Simulation summary

Calculations on ZnAgSO4F in C2/c, monoclinic with SevenNet-l3i5 (machine-learned potential) (remark: without LO-TO splitting) yield an ω_max(Γ) of 1025 cm^-1.

With r2SCAN meta-GGA, we obtain for ZnNaSH in R-3m, rhombohedral (in the NaZnSeH lattice) (remark: without LO-TO splitting) an ω_max(Γ) of 1612 cm^-1.

With r2SCAN meta-GGA, we obtain for In3HfN4 in Pm-3m, cubic (+1.6% isotropic strain within the (110) plane) (remark: without LO-TO splitting) an ω_max(Γ) of 483 cm^-1.

With r2SCAN meta-GGA, we obtain for CdPb3STe3 in Amm2, orthorhombic (remark: without LO-TO splitting) an ω_max(Γ) of 196 cm^-1.

Calculations on Al5InAs3P3 in P3m1, trigonal (-2% isotropic strain within the (0001) plane) with PET-OMAD-S (machine-learned potential) (remark: without LO-TO splitting) yield an ω_max(Γ) of 451 cm^-1.

Calculations on FeLiF6 in P312, trigonal with HSE06 hybrid DFT (remark: without LO-TO splitting) yield an ω_max(Γ) of 688 cm^-1.

With r2SCAN meta-GGA, we obtain for Sn2Pb3Si3 in Cmm2 (+1% biaxial strain in the (001) plane) (remark: without LO-TO splitting) an ω_max(Γ) of 360 cm^-1.

With HSE06 hybrid DFT, we obtain for Ca2MoO5 in C2 (at 3 GPa) (remark: without LO-TO splitting) an ω_max(Γ) of 856 cm^-1.

Calculations on TlHSe in P-1, triclinic with PET-MAD-S 1.6+D3(BJ) (machine-learned potential) (remark: without LO-TO splitting) yield an ω_max(Γ) of 4292 cm^-1.

With r2SCAN meta-GGA, we obtain for ordered InP0.2As0.4Sb0.4 in C2/m, monoclinic (strained +4.5% in shear between [001] and [010]) (remark: without LO-TO splitting) an ω_max(Γ) of 216 cm^-1.

Calculations on magnesium germanium nitride in I-42d, tetragonal with r2SCAN meta-GGA (remark: without LO-TO splitting) yield an ω_max(Γ) of 754 cm^-1.

Calculations on Pb2Zn3SiP6 in C2, monoclinic with GGA-PBEsol (remark: without LO-TO splitting) yield an ω_max(Γ) of 469 cm^-1.

Calculations on VHfSi2O7 in C2, monoclinic (under 3 GPa pressure) with GGA-PBEsol (remark: without LO-TO splitting) yield an ω_max(Γ) of 1182 cm^-1.

Calculations on RhW3 in Pm-3n, cubic with GGA-PBEsol (remark: without LO-TO splitting) yield an ω_max(Γ) of 261 cm^-1.

With GGA-PBEsol, we obtain for In2GaAlSe4 in C2 (remark: without LO-TO splitting) an ω_max(Γ) of 359 cm^-1.

Calculations on GaLiF4 in Cmmm, orthorhombic with PET-MAD-S 1.6 (machine-learned potential) (remark: without LO-TO splitting) yield an ω_max(Γ) of 572 cm^-1.